First-principles data

Compound  Symmetry  Case  Theory  Remark  Result
Al5Sb3Te3  Pmm2  holes  HSE06 with spin–orbit coupling  -  S at carrier concentration 1e+21 cm⁻³ and T = 300 K 13 μV K⁻¹
Ba3Cd2Sb4  C2/m  hole-type charge carriers  r2SCAN with spin–orbit coupling  The undoped crystal's own electrons and holes change the coefficient by 10 μV/K or more up to 10²⁰ per cm³ at 300 K, up to 10²⁰ at 600 K and up to 10²¹ at 900 K, and the second set's often at heavier doping and lower temperature too. Those values, of which some even have their sign reversed, hang on the overlap, and on giving electrons and holes the same relaxation time. r2SCAN can close a real gap. HSE06 gives these bands no gap  S at carrier concentration 1e+18 cm⁻³ and T = 300 K -7 μV K⁻¹; S at carrier concentration 1e+19 cm⁻³ and T = 300 K -5 μV K⁻¹; S at carrier concentration 1e+20 cm⁻³ and T = 300 K 19 μV K⁻¹
Ba6Nb2O11  P1  hole-type charge carriers  r2SCAN with spin–orbit coupling  The holes are so heavy that they may hop rather than move in bands, which the calculation assumes  S at carrier concentration 1e+18 cm⁻³ and T = 300 K 752 μV K⁻¹; S at carrier concentration 1e+19 cm⁻³ and T = 300 K 553 μV K⁻¹; S at carrier concentration 1e+20 cm⁻³ and T = 300 K 354 μV K⁻¹; S at carrier concentration 1e+21 cm⁻³ and T = 300 K 147 μV K⁻¹
Ruddlesden-Popper barium orthoplumbate  I4/mmm  hole-type charge carriers  HSE06 with spin–orbit coupling  -  S at carrier concentration 1e+18 cm⁻³ and T = 300 K 753 μV K⁻¹; S at carrier concentration 1e+19 cm⁻³ and T = 300 K 555 μV K⁻¹; S at carrier concentration 1e+20 cm⁻³ and T = 300 K 358 μV K⁻¹; S at carrier concentration 1e+21 cm⁻³ and T = 300 K 170 μV K⁻¹
Cu2Te3Ti  C2/m  free carriers (electrons)  r2SCAN with spin–orbit coupling  The undoped crystal's own electrons and holes change the coefficient by 10 μV/K or more up to 10²⁰ per cm³ at 300 K, up to 10²⁰ at 600 K and up to 10²¹ at 900 K, and the second set's often at heavier doping and lower temperature too. Those values, of which some even have their sign reversed, hang on the overlap, and on giving electrons and holes the same relaxation time. r2SCAN can close a real gap  S at carrier concentration 1e+19 cm⁻³ and T = 300 K -1 μV K⁻¹
Cs4H10Mg3  Cmce  free carriers (electrons)  r2SCAN with spin–orbit coupling  -  S at carrier concentration 1e+21 cm⁻³ and T = 300 K -44 μV K⁻¹
naldrettite (Pd2Sb)  -  hole-type charge carriers  HSE06 with spin–orbit coupling  -  S at carrier concentration 1e+18 cm⁻³ and T = 300 K -3 μV K⁻¹; S at carrier concentration 1e+19 cm⁻³ and T = 300 K -3 μV K⁻¹
AsCuSiZr  P4/nmm  free carriers (electrons)  HSE06 with spin–orbit coupling  -  S at carrier concentration 1e+18 cm⁻³ and T = 300 K -6 μV K⁻¹; S at carrier concentration 1e+19 cm⁻³ and T = 300 K -6 μV K⁻¹; S at carrier concentration 1e+20 cm⁻³ and T = 300 K -5 μV K⁻¹
CuPSiZr  P4/nmm  free carriers (electrons)  HSE06 with spin–orbit coupling  -  S at carrier concentration 1e+18 cm⁻³ and T = 300 K -4 μV K⁻¹; S at carrier concentration 1e+19 cm⁻³ and T = 300 K -4 μV K⁻¹; S at carrier concentration 1e+20 cm⁻³ and T = 300 K -4 μV K⁻¹; S at carrier concentration 1e+21 cm⁻³ and T = 300 K -4 μV K⁻¹
barium cerate (BaCeO3)  Imma  free carriers (electrons)  HSE06 with spin–orbit coupling  The electrons are so heavy that they may hop rather than move in bands, which the calculation assumes  S at carrier concentration 1e+18 cm⁻³ and T = 300 K -774 μV K⁻¹; S at carrier concentration 1e+19 cm⁻³ and T = 300 K -575 μV K⁻¹; S at carrier concentration 1e+20 cm⁻³ and T = 300 K -378 μV K⁻¹; S at carrier concentration 1e+21 cm⁻³ and T = 300 K -190 μV K⁻¹
trigonal barium disilicide  P-3m1  hole-type charge carriers  HSE06 with spin–orbit coupling  -  S at carrier concentration 1e+18 cm⁻³ and T = 300 K -1 μV K⁻¹; S at carrier concentration 1e+19 cm⁻³ and T = 300 K -1 μV K⁻¹; S at carrier concentration 1e+20 cm⁻³ and T = 300 K -1 μV K⁻¹; S at carrier concentration 1e+21 cm⁻³ and T = 300 K 0 μV K⁻¹
PbTi2O6  C2/m  holes  HSE06 with spin–orbit coupling  -  S at carrier concentration 1e+18 cm⁻³ and T = 300 K 681 μV K⁻¹; S at carrier concentration 1e+19 cm⁻³ and T = 300 K 482 μV K⁻¹; S at carrier concentration 1e+20 cm⁻³ and T = 300 K 285 μV K⁻¹; S at carrier concentration 1e+21 cm⁻³ and T = 300 K 102 μV K⁻¹